DFT results

According to rev-vdW-DF2, the B-transfer step from adsorbed BNB to the Mo(110) surface, BNB* → BN* + B* (remark: not checked against measurements) has a reaction energy (each species adsorbed separately) of 0.09 eV.
At the rev-vdW-DF2 level, BN(C(CH3)(NCH3))(CH3)* → Me-amd* + B* on Ru(10-15) (Me-amd: N,N'-dimethylacetamidinate) (remark: not checked against measurements) shows a reaction energy (each species adsorbed separately) of 0.06 eV.
At the RPBE//rev-vdW-DF2 level, CHCHC* dissociation to CCHC* + H* on O/Rh(111) with 7.9 O atoms/nm² (supercell area of 1.01 nm²) (remark: not checked against measurements; the layer rearranges into a higher form than its reference, and a lower one may exist; the search may have missed a lower arrangement of the layer) shows a reaction energy (each species adsorbed separately) of 0.73 eV.
At the optB88-vdW//rev-vdW-DF2 level, the reaction MoO2(NH3)Br2* → MoO2(NH3)Br* + Br* on Mo/N-terminated β-Mo2N(001) (remark: this method puts whole depositions too far uphill) shows a reaction energy (each species adsorbed separately) of 0.01 eV.